{"compound": "Pu2HCl3", "space_group": "C2/m", "method": "r2SCAN meta-GGA", "hydrogen site moment [μ_B]": 0.04}
{"compound": "BaSr2In2", "space_group": "P4/mbm", "method": "r2SCAN meta-GGA", "strontium site moment [μ_B]": 0.05, "indium site moment [μ_B]": 0.10}
{"compound": "Fr2NaPuAt6", "space_group": "Fm-3m", "method": "r2SCAN+rVV10", "plutonium site moment [μ_B]": 4.91}
{"compound": "trigonal Cl6CsNpPu", "space_group": "P-31c", "method": "r2SCAN+U", "neptunium site moment [μ_B]": 3.77, "plutonium site moment [μ_B]": 5.42}
{"compound": "orthorhombic BaCrKO4", "space_group": "Pnma", "method": "r2SCAN+U", "chromium site moment [μ_B]": 0.77}
{"compound": "La5Sc4Ge4", "space_group": "I4/m", "method": "r2SCAN meta-GGA", "scandium site moment [μ_B]": 0.27, "germanium site moment [μ_B]": -0.06}
{"compound": "Cs2PaI4Cl2", "space_group": "C2/m", "method": "r2SCAN+rVV10", "protactinium site moment [μ_B]": 0.93}
{"compound": "triclinic C10H20CuN2O4", "space_group": "P1", "method": "r2SCAN+rVV10", "copper site moment [μ_B]": 0.65}
{"compound": "orthorhombic La2MnN4", "space_group": "Pnma", "method": "r2SCAN meta-GGA", "manganese site moment [μ_B]": 0.80}
{"compound": "triclinic C18H24CuN2O16S2", "space_group": "P-1", "method": "r2SCAN+rVV10", "copper site moment [μ_B]": 0.72}
{"compound": "NbNi5", "space_group": "F-43m", "method": "r2SCAN meta-GGA", "niobium site moment [μ_B]": -0.07}
{"compound": "CsPuVI6", "space_group": "P312", "method": "r2SCAN+U+rVV10", "plutonium site moment [μ_B]": 4.94, "vanadium site moment [μ_B]": 2.70, "iodine site moment [μ_B]": -0.03}